Simulation summary

| formula | space group | system | functional | result |
|---|---|---|---|---|
| MoRu3 | #25 | uniaxial [010] strain of +2% | DFT (LDA) | near-Fermi-level density of states (DOS, window half-width ≈ 0.2 eV) 0.938 states/eV per atom; average vF 4.536 10⁵ m/s |
| In2AlSb3 | #139 | uniaxial [110] strain of -1.5% | DFT-PBEsol | near-Fermi-level density of states (DOS, window half-width ≈ 0.2 eV) 0.558 states/eV per atom; strain energy 2.363 meV/atom; uniaxial normal stress (compression negative) -1.955 GPa |
| krypton difluoride | #225 | - | r2SCAN+D3(BJ) | near-Fermi-level density of states (DOS, window half-width ≈ 0.2 eV) 3.044 states/eV per atom; average vF 0.912 10⁵ m/s; energy per atom referenced to the P42/mnm structure 829.8 meV/atom |
| Pd2Zn3 | P-3m1 | +3% biaxial strain in the (0001) plane | DFT (LDA) | near-Fermi-level density of states (DOS, window half-width ≈ 0.2 eV) 0.363 states/eV per atom; strain energy 19.35 meV/atom; mean in-plane stress σ∥ (positive = tensile) 6.748 GPa |
| ScFeC2 | Amm2 | +1.6% biaxial strain in the (001) plane, other dimensions held | HISS | near-Fermi-level density of states (DOS, window half-width ≈ 0.2 eV) 0.252 states/eV per atom; spin polarization ratio near the Fermi energy -44.61 %; maximum spin magnetic moment on a single atom 2.156 Bohr magnetons |
| Hf4Ru3Zn | #123 | P = 6 GPa | AM05 | near-Fermi-level density of states (DOS, window half-width ≈ 0.2 eV) 0.263 states/eV per atom |
| inverse perovskite La3InN | - | - | SCAN | near-Fermi-level density of states (DOS, window half-width ≈ 0.2 eV) 0.445 states/eV per atom |
| SrPtSb | #194 | - | DFT (r2SCAN) | near-Fermi-level density of states (DOS, window half-width ≈ 0.2 eV) 0.772 states/eV per atom |